PET-OMat-S (machine-learned potential) predicts that Sr2HfTaO6 in P4/mmm (+4.5% [001]/[110] shear strain) has an energy relative to the unstrained cell of 5.019 meV/atom and a shear stress of 2.640 GPa.
DFT-PBEsol gives LiNbO3-type magnesium metasilicate (+3% uniaxial deformation along [0001]) an energy relative to the unstrained cell of 7.534 meV/atom and a uniaxial stress, positive in tension of 9.395 GPa.
EAM (force field) gives Ni3Cu3Al2 in P-4m2 (-1% (110) biaxial strain) an energy relative to the unstrained cell of 0.921 meV/atom and a mean in-plane stress, positive in tension of -1.183 GPa.
PET-OMAD-S (machine-learned potential) predicts that rutile germanium dioxide (-1% (001) biaxial strain) has an energy relative to the unstrained cell of 2.209 meV/atom and a mean in-plane stress, positive in tension of -3.852 GPa.
MACE-MPA-0 (machine-learned potential) predicts that Ga2SbAs in Pmm2 (+2% (001) biaxial strain) has an energy relative to the unstrained cell of 4.117 meV/atom and a mean in-plane stress, positive in tension of 1.212 GPa.
PET-OMAD-S (machine-learned potential) gives ScInGaN3 in P3m1 (-2.4% biaxial strain in the (10-10) plane, other dimensions held) an energy relative to the unstrained cell of 19.58 meV/atom and a mean in-plane stress, positive in tension of -12.64 GPa.
DFT-PBEsol gives Pb2ZrSnO6 in Pmm2 (+3.6% (010) biaxial strain) (remark: doubtful) an energy relative to the unstrained cell of 24.73 meV/atom.
MACE-MPA-0 (machine-learned potential) gives In4TeSeS2 in Pm (-2.25% (001) biaxial strain) (remark: doubtful: it relaxed to a cell whose proportions differ from the given one's by over 8%) an energy relative to the unstrained cell of 3.666 meV/atom and a mean in-plane stress, positive in tension of -0.960 GPa.